First-principles data

Crystal  Space group  Case  Method  Remark  N↑ − N↓ in the atom's Voronoi cell [electrons]
o-HfO2  Pca21, orthorhombic  hafnium-site tantalum, charge 0, spin 1/2, about C1 symmetry, nucleus: Ta with 7 O at 2.02 to 2.25 Å, part of the defect and with the most spin  r2SCAN on HSE06 geometries  the electron may be partly the host's own  0.677